First-principles data

1. Ti₄BeN₂ [Cmcm]: r2SCAN density 4.68 g/cm³, energy above competing phases -6 meV/atom, cohesive energy 5.87 eV/atom, states at Fermi level 0.37 per eV per atom